First-principles data

Fe4Ir (space group I4/m) by PBEsol -> net spin moment 2.05 μ_B/atom
cubic Ag3V (space group Pm-3m) by r2SCAN+rVV10 -> net spin moment 0.95 μ_B/atom
tetragonal Ga5CrY (space group P4/mmm), spins ferromagnetic by rMS-RPBEl -> net spin moment 0.41 μ_B/atom
tetragonal InNiPd2 (space group P4/mmm) by HSE06 -> net spin moment 0.30 μ_B/atom
tetragonal In3NiSc4 (space group P4/mmm), spins ferromagnetic by LDA -> net spin moment 0.00 μ_B/atom
trigonal MnMgTeO6 (space group P312), at 8 GPa by r²SCAN (remark: not the ground state) -> net spin moment 0.33 μ_B/atom
tetragonal PtRhFe (space group I4mm) by PBEsol (remark: not the ground state) -> net spin moment 0.97 μ_B/atom
Ba3IrO6 (space group C2/m), +2.4% biaxial strain in the (010) plane, other dimensions held by PBEsol (remark: doubtful: two programs disagree under PBEsol) -> net spin moment 0.30 μ_B/atom
rhombohedral ZnIrBe2O6 (space group R-3) by r²SCAN -> net spin moment 0.30 μ_B/atom
rhombohedral C6H18Cr2N12 (space group R-3) by PBEsol+SOC -> net spin moment 0.16 μ_B/atom
trigonal FeLaN2 (space group P3_121) by PBEsol -> net spin moment 0.17 μ_B/atom
hexagonal Co3Ti3Ge2Si (space group P-62m), -2% uniaxial strain along [11-20] by PBEsol -> net spin moment 0.00 μ_B/atom
tetragonal PbFe2Si (space group P4/mmm) by PBEsol+SOC -> net spin moment 0.85 μ_B/atom
monoclinic Co4NiRu (space group C2/m) by BEEF-vdW -> net spin moment 1.36 μ_B/atom
orthorhombic VO2 (space group Pbcn) by r2SCAN+SOC -> net spin moment 0.33 μ_B/atom
tetragonal GdSb2 (space group P4/nmm) by PBEsol -> net spin moment 0.00 μ_B/atom
tetragonal Ni3PdCo3Fe7 (space group P4mm), +1.8% shear strain between [001] and [100] by r²SCAN -> net spin moment 1.96 μ_B/atom
tetragonal Co5Rh3 (space group I-4m2), on the lattice of Rh3Ir5 by PBEsol -> net spin moment 1.50 μ_B/atom
monoclinic Fe2Mn7O6 (space group C2/m), on the lattice of Mn7Ga2O6 by r2SCAN+rVV10 -> net spin moment 2.17 μ_B/atom
tetragonal Ga5RuU (space group P4/mmm) by LDA (remark: not the ground state) -> net spin moment 0.12 μ_B/atom
orthorhombic AlMnGe (space group Pmmn), spins up-down-up-down by HISS -> net spin moment 0.00 μ_B/atom; vs measured: AlMnGe (Cu2Sb type, P4/nmm): saturation moment per atom = 0.567 μB (spontaneous moment)
tetragonal Zn2CoMn (space group I4/mmm) by WC -> net spin moment 1.09 μ_B/atom
Ni3Fe2VO8 (space group R-3m) by PBE+U -> net spin moment 0.21 μ_B/atom
HfVPt2Se8 (space group P2/m), spins ferromagnetic by r2SCAN+D3(BJ)-ATM -> net spin moment 0.09 μ_B/atom